Q: What does PET-OMAD-S (machine-learned potential) give for a neutral Ru vacancy in B2 RuAl (Pm-3m) (32-atom cell, Al-rich)?
A: The defect formation energy is 0.08 eV.

Task: estimate the SevenNet-0 (machine-learned potential) result for a neutral copper vacancy defect (Vac_Cu) (site 1 of 2) in intermetallic PdCu3 (P4/mmm) (Pd-rich chemical potentials, 32 atoms per supercell, biaxial ε∥ = -2% in (001)).
Answer: defect formation energy 0.73 eV

Q: What does PET-MAD-S 1.6 (machine-learned potential) give for a neutral carbon vacancy defect (Vac_C) in Si2CGe (P-4m2) (relative to the pure elements, supercell of 32 atoms)?
A: The defect formation energy is 1.17 eV.

Q: What does GGA-PBEsol give for a neutral selenium vacancy defect (Vac_Se) (site 3 of 5) in Cd3Hg3Se5Te (P3m1) (relative to the pure elements, supercell of 36 atoms)?
A: The defect formation energy is 2.23 eV.